At the r2SCAN meta-GGA level, GeHfO8Sn2 (Cmm2, #35) (+3% strain along the [100] axis, no transverse cell relaxation) shows an effective mass of electrons of 0.29 m0.